First-principles data

Formula & Case & Method & Remark & Result \\
\hline
Pca2_1 ZrO$_2$ (001) slab in vacuum (6 cation layers) & polar axis c, 1×2 cell, with 2 × (OH⁻ added on the positive face and H⁺ added on the negative face), doped with 1 Al for Zr and 1 interstitial H per 53 Å² cell, dopants in the outermost cation layer at the polarization's positive face & r²SCAN on r²SCAN+rVV10 geometries & not checked against measurements & solution energy (corundum and H$_2$O consumed, monoclinic ZrO$_2$ formed) -0.809 eV per Al \\
freestanding HfO$_2$ membrane with (-111) faces and 6 cation layers, derived from the monoclinic P21/c polymorph & 2×1 cell, bare, doped with 2 Al for Hf and 1 O vacancy per 87 Å² cell, dopants in the second cation layer & LDA on r²SCAN+rVV10 geometries & not checked against measurements & E$_{sol}$(Al) w.r.t. α-Al₂O₃ and monoclinic HfO$_2$ 1.481 eV per Al; doping-induced change in the vacuum level difference (dopant-side surface minus opposite surface) -0.24 eV \\